Si-I, Pt_Si–Al_Si
functional: HSE
remark: shallow levels aren't counted
maximum stable charge: 1 e
minimum stable charge: -1 e

monoclinic HfO2 (P21/c), Sn_Hf–La_Hf
functional: HSE
remark: shallow levels aren't counted
maximum stable charge: 2 e
minimum stable charge: -3 e

ordered Hf0.5Zr0.5O2 (Pc), Al_Zr–Al_Hf, ordered alloy phase
functional: HSE
remark: the host may rearrange around Al_Hf–Al_Zr(0); shallow levels aren't counted
maximum stable charge: 0 e

wurtzite GaN (P63mc), Mn_Ga–Cd_Ga
functional: HSE
remark: shallow levels aren't counted
maximum stable charge: 1 e
minimum stable charge: -2 e

ZnTe (F-43m), H_i–N_Te
functional: HSE
remark: shallow levels aren't counted
maximum stable charge: 0 e

4H-SiC (P63mc), P_Si–F_C
functional: HSE
remark: shallow levels aren't counted
maximum stable charge: 3 e
minimum stable charge: 0 e

θ-Al2O3 (C2/m), Ga on Al's site next to a vacancy of O
functional: HSE
remark: Ga_Al–v_O(+2) has rearranged away from the named sites; shallow levels aren't counted
maximum stable charge: 2 e

zincblende Si0.5Ge0.5, P_Si–As_Si, ordered alloy phase
functional: HSE
remark: As_Si–P_Si can rearrange into a lower defect; shallow levels aren't counted
maximum stable charge: 2 e